{"compound": "Ru3SiGe4", "space_group": "P3m1", "system": "-2.25% biaxial strain in the (0001) plane, other dimensions held", "method": "PBE+SOC", "density of states within about 0.2 eV of the Fermi energy [states/eV per atom]": 0.710}